With PBEsol, we obtain for Co$_{2}$PtNi in I4/mmm a total magnetic moment per atom of 1.14 Bohr magnetons per atom.
Calculations on V$_{3}$Al in Pm-3n with PBEsol yield a total magnetic moment per atom of 0.10 Bohr magnetons per atom.
Calculations on a (110) film of Co$_{2}$PtAl$_{3}$ (about 8 Å thick (on the ordered crystal's own axes), with Ru for the outermost Al) with PBEsol yield a total magnetic moment per atom of 0.71 Bohr magnetons per atom.
Calculations on the (0 0 1) facet of orthorhombic YFeO$_{3}$ (5.1 Å film) with r2SCAN yield a total magnetic moment per atom of 0.78 Bohr magnetons per atom.
Calculations on a (100) film of Pd$_{7}$Cu$_{5}$ (about 7 Å thick ({10-10} on the underlying hexagonal axes), with Ni for the outermost Cu) with PBEsol yield a total magnetic moment per atom of 0.17 Bohr magnetons per atom.
With vdW-DF2, we obtain for the (010) surface of TaMn2B4 in Immm (6.2 Å film) a total magnetic moment per atom of 0.48 Bohr magnetons per atom.
With r2SCAN, we obtain for the (1 0 0) facet of CoPtCu$_{2}$ in I4/mmm (3.6 Å film) a total magnetic moment per atom of 0.62 Bohr magnetons per atom.
With HSE06, we obtain for the (1 0 0) facet of Ti$_{2}$NiZn$_{5}$ in I4/mmm (7.7 Å film) (remark: doubtful) a total magnetic moment per atom of 0.34 Bohr magnetons per atom.
With r²SCAN+rVV10, we obtain for the (10-10) facet of La$_{2}$CrAl$_{3}$ in P6$_{3}$/mmc (4.9 Å film) a total magnetic moment per atom of 0.50 Bohr magnetons per atom.
Calculations on the (3 1 1) facet of L12 MnNi$_{3}$ (4.2 Å film) with HSE06 yield a total magnetic moment per atom of 1.62 Bohr magnetons per atom.
With HSE06, we obtain for Mn$_{2}$FeNiGe$_{2}$ in Amm2 a total magnetic moment per atom of 1.59 Bohr magnetons per atom.
Calculations on iron aluminum gallium silicide (Fe6AlGaSi4) in #191 with HSE06 yield a total magnetic moment per atom of 1.02 Bohr magnetons per atom.